DFT results

| Formula | Symmetry | System | Method | Remark | Result |
|---|---|---|---|---|---|
| the gas-phase dissociation CF3CH2 → CH2=CF2 + F | - | parent molecule: 2,2,2-trifluoroethyl radical | CCSD(T)//ωB97X-D3(BJ) | not checked against measurements | BDE at 0 K 2.61 eV |
| alpha-alumina | R-3c, No. 167 | As incorporated on the O sublattice, in its lowest form at each charge | DFT-HSE06 | the supercell may bias an open shell's anisotropy; not checked against measurements | Fermi level above E_V at which the stable charge state changes between +1 and 0, for a hydrostatic volume change of -1.5% 3.842 eV; Fermi level above E_V at which the stable charge state changes between +1 and 0, for a hydrostatic volume change of +1.5% 3.832 eV; ε(+1/0) − E_VBM at -2% biaxial (001) strain 3.650 eV; ε(+1/0) − E_VBM at +2% biaxial (001) strain 3.767 eV; ε(+1/0) − E_VBM for the lowest-energy orientation under [100] uniaxial stress at -1% strain 3.885 eV; ε(+1/0) − E_VBM for the lowest-energy orientation under [100] uniaxial stress at +1% strain 3.848 eV |
| Ru (0001), bare | - | reaction Ta(NMe2)5 → C10H29N5Ta* + H* (by C-H scission; Ta(NMe2)5 = pentakis(dimethylamido)tantalum) at a full inhibitor layer of aniline (bound by aniline → C6H6N* + ½ H2; 1.9 per nm²), less one molecule per cell,, 1.57 nm² cell | r²SCAN+rVV10 | - | d(C–H) of the reacting pair at the TS 1.67 Å; d(H–Ru) of the reacting pair at the TS 1.76 Å; d(C–Ru) of the reacting pair at the TS 2.62 Å |
| Ta | Im-3m | randomly placed P atoms on Ta sites, 12.0 per 100 lattice sites | DFT-PBEsol | the lattice partly rebuilt itself on relaxing | mass per unit volume 15.9 g/cm3; volumetric strain with respect to the ideal crystal with an equal number of sites (error bar of at least 0.5 percentage points) -2.7 % |
| aqueous reaction HOOCCOOH + Sn(OH)3(OIn(OH)2(H2O)) → Sn(OH)3(OC(O)(C(O)(OH))) + In(OH)3(H2O) | - | undissociated molecules at 1 mol/L in pure water, no explicit solvent | ωB97M-V/SMD//B3LYP-D4 | checked against only a few measurements | Gibbs free energy of reaction at 25 °C -3.9 kJ mol⁻¹; electronic reaction energy ΔE 12.0 kJ mol⁻¹ |
| single gas-phase pair of neutral Pd and Te atoms | - | lowest electronic state found, positive if the Te end is positive | scalar-relativistic r²SCAN | - | electric dipole moment μ(r = 0.8 Å) 2.38 D; electric dipole moment μ(r = 0.9 Å) 2.54 D; electric dipole moment μ(r = 1 Å) 1.46 D; electric dipole moment μ(r = 1.1 Å) -0.50 D; electric dipole moment μ(r = 1.2 Å) -1.05 D; electric dipole moment μ(r = 1.3 Å) 0.00 D |
| SiF4/Si(100)-(2×1)-Cl (one Cl bonded to each dimer atom) | - | coverage 0.85 per nm², intact | r²SCAN+rVV10 | - | smallest interatomic distance between non-bonded adsorbate Si and surface Cl atoms 3.58 Å; largest Si-F bond length change, adsorbed minus free molecule 0.002 Å |
| beta-silicon nitride | P63/m, No. 176 | Mn incorporated on the Si sublattice, in its lowest form at each charge | DD-r²SCAN | the supercell may bias an open shell's anisotropy; not checked against measurements | lowest principal elastic dipole moment at charge 0 (positive sign: defect expands the lattice) 3.2 eV; median of the three elastic dipole tensor eigenvalues for the defect with charge 0 (positive when the crystal tends to expand) 4.7 eV; highest principal component of the elastic dipole tensor, P_max (charge state 0, positive for expansion of the host) 14.5 eV |
| atomic F adsorbed on Mo(110) precovered with 8.9 C per nm² | - | 1.12 nm² cell | rev-vdW-DF2 | this method missed its lab check on clean surfaces; the surface itself rearranges; the layer rearranges into a lower form than its reference; the layer has a lower arrangement that the search missed; may include a further rebuilding of the surface | adsorbate binding energy (negative = attractive) -5.86 eV; E_ads − E_ads(clean surface), positive if weaker -0.68 eV |
| hydroxylated (-111) surface of monoclinic HfO2 with 2.3 terminal and 2.3 bridging OH groups per nm² | - | surface O atom (bonded to 3 Hf, and to Zr of the adsorbate; 1.3 Å below the adsorbate-free surface's top heavy atom) beside reacted ZrCl4 (split into Cl3Zr (on Hf and O) and Cl (on Hf)), coverage 0.76 per nm² | r²SCAN on r²SCAN+rVV10 geometries | other products may be lower | Bader charge on O in the ground state -1.36 e; Bader charge on O in the core-hole state, including the charge of the hole -0.84 e |
| interstitial O at the (101)[010] symmetric tilt grain boundary in θ-CuAl2 | - | 4.34 solute atoms per nm² | LAK + Landauer transport | the same calculation in r2SCAN missed its lab check on pure metals' clean boundaries; a lower structure of the clean boundary exists | solute-induced increase in specific grain boundary resistance 0.355 fΩ m²; area-specific resistance 1.03 fΩ m²; average probability of electron reflection 49.7 %; Landauer conductance divided by cross-sectional area 0.4812 ×10¹⁵ S/m² |
| BaCd2 | Imma, No. 74 | r2SCAN structure, axes a < b < c | r²SCAN with spin–orbit coupling | - | ballistic conductance per unit area across the (001) plane 0.225 ×10¹⁵ S/m²; ballistic conductance per unit area across the (100) plane 0.260 ×10¹⁵ S/m²; ballistic conductance per unit area across the (010) plane 0.216 ×10¹⁵ S/m²; ballistic conductance per unit area across the (110) plane 0.256 ×10¹⁵ S/m²; ballistic conductance per unit area across the (101) plane 0.250 ×10¹⁵ S/m²; ballistic conductance per unit area across the (011) plane 0.231 ×10¹⁵ S/m² |